Ag3Mg2BiO6 in C2/m by MACE-MPA-0 (machine-learned potential) → VRH shear modulus G 31.40 GPa, isotropic Young's modulus in the Voigt–Reuss–Hill (VRH) scheme 83.94 GPa, polycrystalline Poisson's ratio ν (Hill average) 0.336, longitudinal wave velocity of the polycrystalline aggregate 4.389 km/s, transverse wave speed cT in a polycrystalline solid 2.179 km/s, Debye temperature from elastic constants 300.9 K
Sn2Ag2Ni in P-6m2 by DFT (LDA) → DOS within ~0.2 eV of EF 0.389 states/eV per atom
Cu4YMg in F-43m by HSE12s (remark: without LO-TO splitting) → top zone-centre optical mode 233 1/cm
Al4P2AsSb in R3m by DFT-r2SCAN → effective mass of electrons 0.34 m₀
CdHgTe2 in R3m by DFT-PBEsol → lowest zone-center optical phonon frequency (negative if imaginary) 23.75 1/cm, κL perpendicular to c at 300 K 2.098 W/(m·K)
Zr3S3SeTe2 in Cm, (001) biaxial strain, ε = +3% by HSE06+D3(BJ) → computed bandgap energy 0.66 eV
InWV2 in P4/mmm, fixed Ti2WIn cell by DFT-PBEsol (remark: without LO-TO splitting) → top zone-centre optical mode 246 1/cm
HgCu2GeS2Se2 in Fmm2 by DFT-r2SCAN → computed minimum direct energy gap 0.220 eV
Ru5CoTa2 in I4/mmm by DFT (LDA) → DOS within ~0.2 eV of EF 1.062 states/eV per atom
BiLiK2 in Cmcm by DFT-r2SCAN → directionally averaged hole effective mass (harmonic mean) 1.467 m₀, highest phonon frequency at q = 0 for the cell used in the calculation 424.9 1/cm
V6CuNi in Pm-3 by HSE12 → computed bandgap energy 0.00 eV
KFrI2 in R-3m, (0001) biaxial strain, ε = -3% by PET-MAD-S 1.6 (machine-learned potential) → mean atomic volume 51.9 Å³/atom
tetragonal ZrOS in P4/nmm by DFT-PBEsol → computed bandgap energy 0.61 eV
TiRuAuPt in Pmmm, on the lattice of TiRuIrPt by DFT-PBEsol → electron-phonon coupling constant λ 0.317, electron mean free path λ (300 K) 6.251 nm
Ga2Au2CaSr in P-3m1, -1.5% uniaxial strain parallel to [1-100] by DFT-HSE06 → lowest zone-center optical phonon frequency (negative if imaginary) 57.21 1/cm
Zr3SiSe in Cmcm by DFT-r2SCAN → maximum distance from Zr to its first-shell neighbors 2.807 Å